Computed values

According to LAK with a full core hole on r2SCAN geometries, an O atom (neighbours Ga at 1.81 Å (which has 4 O), Zn at 1.96 Å (4 O), In at 2.00 Å (4 O); 2.56 Å from the defect) at an O vacancy (charge +2; the missing O was bonded to 2 In and 1 Zn; nearest metals In at 2.0 Å, In at 2.1 Å, Zn at 2.8 Å, Zn at 3.5 Å and Ga at 3.6 Å) in InGaZnO4 in the amorphous phase (smeared by 1 eV, energy axis anchored to the peak position measured for ZnO) (remark: such values missed their lab check; a learned potential made the glass; includes a lasting rearrangement of the glass) has an O K-edge absorption onset at a cross section of 0.25 Mb of 530.84 eV, an O K-edge XAS centroid (528–548 eV) of 538.59 eV, an oxygen K-edge absorption peak energy (1st of 3 peaks) of 536.4 eV, a photon energy of O K-edge absorption peak 2 of 3 of 539.1 eV and an energy of the 3rd of 3 absorption maxima at the oxygen K edge of 544.7 eV.
According to r2SCAN with a full core hole, an O atom (neighbours Ga at 1.89 Å (which has 4 O), Zn at 1.97 Å (4 O), Ga at 2.01 Å (5 O), In at 2.23 Å (5 O); 3.13 Å from the defect) at an O vacancy (charge +2; the missing O was bonded to 2 In and 1 Zn; nearest metals In at 2.2 Å, In at 2.5 Å, Zn at 2.7 Å, Ga at 3.4 Å and Ga at 3.5 Å) in In-Ga-Zn oxide (amorphous, 1:3:2 metal atomic ratio) (smeared by 1 eV, energy axis anchored to the peak position measured for ZnO) (remark: such values missed their lab check; a learned potential made the glass; includes a lasting rearrangement of the glass) has an O K-edge absorption onset at a cross section of 0.25 Mb of 532.66 eV, an O K-edge XAS centroid (528–548 eV) of 538.64 eV, an oxygen K-edge absorption peak energy (1st of 2 peaks) of 535.5 eV and a photon energy of O K-edge absorption peak 2 of 2 of 540.5 eV.
At the r2SCAN with half a core hole level, an O atom (of a hydroxyl; neighbours Ga at 1.91 Å (which has 4 O), In at 2.22 Å (6 O), In at 2.27 Å (6 O); H at 0.994 Å; 0.99 Å from the defect) at interstitial H (charge +1; as a hydroxyl; nearest metals Ga at 2.3 Å, In at 2.6 Å, In at 2.8 Å, In at 3.0 Å and In at 3.0 Å) in amorphous In-Ga mixed oxide with a molar In-to-Ga ratio of 3:1 (smeared by 1 eV, energy axis anchored to the peak position measured for ZnO) (remark: such values missed their lab check; a learned potential made the glass) shows an O K-edge absorption onset at a cross section of 0.25 Mb of 533.79 eV, an O K-edge XAS centroid (528–548 eV) of 540.51 eV and an O K-edge XAS peak position (only peak) of 540.2 eV.
According to r2SCAN with a full core hole, an O atom (neighbours Ga at 1.89 Å (which has 4 O), Zn at 1.98 Å (4 O), Zn at 2.01 Å (4 O), Zn at 2.03 Å (5 O)) in In-Ga-Zn oxide (amorphous, 4:2:3 metal atomic ratio) (pristine structure from quench run 2, 1 eV line broadening, absolute energy scale set by the measured peak of ZnO) (remark: such values missed their lab check; a learned potential made the glass) has an O K-edge absorption onset at a cross section of 0.25 Mb of 532.50 eV, an O K-edge XAS centroid (528–548 eV) of 538.56 eV, an oxygen K-edge absorption peak energy (1st of 2 peaks) of 534.8 eV and a photon energy of O K-edge absorption peak 2 of 2 of 538.0 eV.